Calculated properties

gadolinium palladium silicide (GdPd2Si2) [I4/mmm]
functional: r2SCAN
percentage lattice strain Δa/a at 1% volume dilatation: 0.40
percent change in lattice parameter c per 1% change in volume: 0.19

zinc beryllium oxide (Zn3BeO4) [Pmn2_1]
functional: r2SCAN
percentage lattice strain Δa/a at 1% volume dilatation: 0.36
axial strain ε_b (%) at a volume strain of 1%: 0.34
percent change in lattice parameter c per 1% change in volume: 0.30